Q: What does ωB97M-V/SMD//B3LYP-D4 give for HCl-mediated Ge–O bond scission in the GeO2 model cluster GeCl2(OH)-OGeH3 in water (reactants plus 3 explicit H2O, preformed etchant complex conc. 1 M, associative mechanism) (remark: this method missed its lab check)?
A: The Gibbs energy barrier at 25 °C (largest rise from the reactants or any minimum reached first) is 38.2 kJ/mol and the log10 of the Eyring rate per bond in s⁻¹ (25 °C, 1 mol/L of preassociated etchant) is 6.1.

Q: What does LC-ωPBE-D3(BJ)/SMD//B3LYP-D4 give for Ge–O bond cleavage in Ge(OH)3-OSi(OH)3 (a cluster model of SiGe oxide) by H3PO4 in aqueous solution (3 additional explicit waters, etchant concentration 1 mol/L, associative mechanism, alternative to the lowest-energy path located) (remark: this method missed its lab check)?
A: The Gibbs energy barrier at 25 °C (largest rise from the reactants or any minimum reached first) is 40.1 kJ/mol.

Task: estimate the ωB97M-V/C-PCM//B3LYP-D4 result for the Si(OSiH3)2(NH2)-NHSiH3 + F⁻ reaction in water (Si–N cleavage, silicon oxynitride cluster model) (3 additional explicit water molecules, 1 M etchant, associative mechanism) (remark: this method missed its lab check; ωB97M-V's Si-N barriers are far below those from measured etch rates).
Answer: Gibbs energy barrier at 25 °C (largest rise from the reactants or any minimum reached first) 86.6 kJ/mol and log10 of the Eyring rate per bond in s⁻¹ (25 °C, 1 mol/L of etchant) -2.4

Task: estimate the PBE0-D3(BJ)/SMD//B3LYP-D4 result for the cleavage of the Si-N bond in Si(NHSiH3)2F-NHSiH3 (Si3N4 cluster model) by aqueous HF in the presence of acetic acid (with 3 extra waters treated explicitly, 1 mol L⁻¹ preassembled etchant, via an associative path other than the lowest path identified) (remark: this method missed its lab check; ωB97M-V's Si-N barriers are far below those from measured etch rates).
Answer: Gibbs energy barrier at 25 °C (largest rise from the reactants or any minimum reached first) 48.9 kJ/mol

Task: estimate the ωB97M-V/SMD//B3LYP-D4 result for the aqueous cleavage of the Si-O bond of Si(CH3)(OH)2-OH (a cluster model of a low-k organosilicate) by F⁻ (3 further explicit waters, etchant at 1 mol/L, associative path) (remark: this method missed its lab check).
Answer: Gibbs energy barrier at 25 °C (largest rise from the reactants or any minimum reached first) 84.0 kJ/mol, log10 of the Eyring rate per bond in s⁻¹ (25 °C, 1 mol/L of etchant) -1.9 and log10 of the second-order Eyring rate constant per bond in L mol⁻¹ s⁻¹ (25 °C, dilute limit) -1.9

Task: estimate the ωB97M-V/C-PCM//B3LYP-D4 result for the aqueous cleavage of the Ge-O bond of Ge(GeH3)3-OGeH3 (a cluster model of germanium's native oxide) by water (3 further explicit waters, in pure water, direct path with no adduct) (remark: this method missed its lab check).
Answer: Gibbs energy barrier at 25 °C (largest rise from the reactants or any minimum reached first) 107.0 kJ/mol and log10 of the Eyring rate per bond in s⁻¹ (25 °C, in pure water) -5.9

Q: What does r2SCAN-D4/SMD//B3LYP-D4 give for the aqueous cleavage of the Si-N bond of Si(CH3)3-NHSiH3 (a cluster model of SiCN) by OH⁻ (3 further explicit waters, etchant at 1 mol/L, associative path) (remark: this method missed its lab check; ωB97M-V's Si-N barriers are far below those from measured etch rates)?
A: The Gibbs energy barrier at 25 °C (largest rise from the reactants or any minimum reached first) is 86.1 kJ/mol and the log10 of the Eyring rate per bond in s⁻¹ (25 °C, 1 mol/L of etchant) is -2.3.

Q: What does PBE0-D3(BJ)/SMD//B3LYP-D4 give for the aqueous cleavage of the Ge-Ge bond of Ge(GeH3)(OH)2-GeH3 (a cluster model of germanium) by H3PO4 (3 further explicit waters, etchant at 1 mol/L, an alternative to the lowest path found, direct path with no adduct) (remark: this method missed its lab check; ωB97M-V's barriers for Ge and SiGe are far above those from measured etch rates)?
A: The Gibbs energy barrier at 25 °C (largest rise from the reactants or any minimum reached first) is 138.5 kJ/mol.

Q: What does LC-ωPBE-D3(BJ)/SMD//B3LYP-D4 give for HBr-mediated Al–N bond scission in the AlN model cluster Al(OH)2(H2O)-NHAl(OH)2(H2O) in water (3 extra explicit H2O, [etchant] = 1 M (pre-associated), not the lowest path found, metal first coordinates the incoming group) (remark: this method missed its lab check; the metal has fewer neighbors than in many solids, so may react far more easily than its film; the metal may hold too few waters; ωB97M-V's barriers on metals are below measured ones; forms with a further bridge, which can be much lower, were left out)?
A: The Gibbs energy barrier at 25 °C (largest rise from the reactants or any minimum reached first) is 77.4 kJ/mol.

Task: estimate the LC-ωPBE-D3(BJ)/SMD//B3LYP-D4 result for the aqueous cleavage of the Zn-O bond of Zn(OH)(H2O)2-OZn(OH)(H2O)2 (a cluster model of an oxide of In, Ga, Zn or Sn, such as IGZO or ITO) by two HF (3 further explicit waters, etchant at 1 mol/L, its parts already together, a path on which the metal first binds the new group) (remark: this method missed its lab check; the metal has fewer neighbors than in many solids, so may react far more easily than its film; the metal may hold too few waters; ωB97M-V's barriers on metals are below measured ones; forms with a further bridge, which can be much lower, were left out).
Answer: Gibbs energy barrier at 25 °C (largest rise from the reactants or any minimum reached first, even off the path) 37.6 kJ/mol and log10 of the Eyring rate per bond in s⁻¹ (25 °C, 1 mol/L of preassociated etchant) 6.2

Task: estimate the LC-ωPBE-D3(BJ)/SMD//B3LYP-D4 result for HCl-mediated Ge–O bond scission in the GeO2 model cluster GeF3-OGe(OH)3 in water (with 3 extra waters treated explicitly, 1 mol L⁻¹ preassembled etchant, via an associative path other than the lowest path identified) (remark: this method missed its lab check; rough, as a constrained structure stands in for a saddle).
Answer: Gibbs energy barrier at 25 °C (largest rise from the reactants or any minimum reached first) 23.1 kJ/mol

Task: estimate the DLPNO-CCSD(T)/CBS//B3LYP-D4 plus ωB97M-V/SMD solvation result for the aqueous cleavage of the Si-N bond of Si(NH2)3-NH2 (a cluster model of silicon nitride) by HO2⁻ (keeping its O-O bond) (3 additional explicit water molecules, 1 M etchant, associative mechanism) (remark: this method missed its lab check; ωB97M-V's Si-N barriers are far below those from measured etch rates).
Answer: Gibbs energy barrier at 25 °C (largest rise from the reactants or any minimum reached first) 52.2 kJ/mol and log10 of the Eyring rate per bond in s⁻¹ (25 °C, 1 mol/L of etchant) 3.6

Task: estimate the r2SCAN-D4/SMD//B3LYP-D4 result for the aqueous cleavage of the Si-N bond of Si(NH2)2F-NHSiH3 (a cluster model of silicon nitride) by water (helped by acetic acid) (3 additional explicit waters, etchant concentration 1 mol/L, associative mechanism, alternative to the lowest-energy path located) (remark: this method missed its lab check; ωB97M-V's Si-N barriers are far below those from measured etch rates).
Answer: Gibbs energy barrier at 25 °C (largest rise from the reactants or any minimum reached first) 37.9 kJ/mol

Task: estimate the r2SCAN-D4/SMD//B3LYP-D4 result for the aqueous Ge(OH)3-OGe(OH)3 + H2PO4⁻ reaction (Ge–O cleavage, GeO2 cluster model) (3 additional explicit water molecules, 1 M etchant, associative mechanism) (remark: this method missed its lab check).
Answer: Gibbs energy barrier at 25 °C (largest rise from the reactants or any minimum reached first) 34.4 kJ/mol and log10 of the Eyring rate per bond in s⁻¹ (25 °C, 1 mol/L of etchant) 6.8

Q: What does PBE0-D3(BJ)/SMD//B3LYP-D4 give for Si–N bond rupture upon H2SO4 attack on the silicon nitride model compound SiF3-N(SiH3)2 in aqueous media (reactants plus 3 explicit H2O, preformed etchant complex conc. 1 M, associative mechanism) (remark: this method missed its lab check; ωB97M-V's Si-N barriers are far below those from measured etch rates)?
A: The Gibbs energy barrier at 25 °C (largest rise from the reactants or any minimum reached first) is 53.7 kJ/mol and the log10 of the Eyring rate per bond in s⁻¹ (25 °C, 1 mol/L of preassociated etchant) is 3.4.

Q: What does ωB97M-V/C-PCM//B3LYP-D4 give for the wet-etch step in which aqueous F⁻ breaks the Si-Cl bond of Si(SiH3)3-Cl (a model cluster for silicon previously etched with a halogen) (1 further explicit water, etchant at 1 mol/L, associative path) (remark: this method missed its lab check; rough, as its top isn't a saddle; with so few waters the separated reactants lie too high, so the etchant seems too reactive)?
A: The Gibbs energy barrier at 25 °C (largest rise from the reactants or any minimum reached first) is 30.7 kJ/mol and the log10 of the Eyring rate per bond in s⁻¹ (25 °C, 1 mol/L of etchant) is 7.4.